MgCd2Zn4Te7 (R3m), under 2 GPa pressure / r²SCAN / mean atomic volume 29.9 Å^3/atom
Ba2Ti2SnO8 (C2/m) / r2SCAN+rVV10 / mean atomic volume 15.0 Å^3/atom
In7GaP5As3 (P3m1) / PET-OMat-S+D3(BJ) (machine-learned potential) / mean atomic volume 26.0 Å^3/atom
W2Ru3Ni (Cm), +1.2% (100) biaxial strain / HSE06 / mean atomic volume 14.0 Å^3/atom
TiMo3S6Te2 (P3m1) / r2SCAN+D3(BJ) / mean atomic volume 19.8 Å^3/atom
CaRh2 (Fd-3m) / PBEsol / mean atomic volume 17.2 Å^3/atom
ZrIn2Ga (I4/mmm) / HISS+SOC / mean atomic volume 20.4 Å^3/atom
WNi3 (P21/m) / MACE-MPA-0 (machine-learned potential) / mean atomic volume 12.0 Å^3/atom
MoRh3Al2 (P4/mmm), +1.5% uniaxial strain along [001] / MACE-MPA-0 (machine-learned potential) / mean atomic volume 14.0 Å^3/atom
K2RbAsF6 (Fm-3m) / LDA / mean atomic volume 18.4 Å^3/atom
AgBiS (P1), under 4 GPa pressure / r²SCAN / mean atomic volume 24.0 Å^3/atom
rhenium ditelluride (P-6m2) / rev-vdW-DF2 / mean atomic volume 27.1 Å^3/atom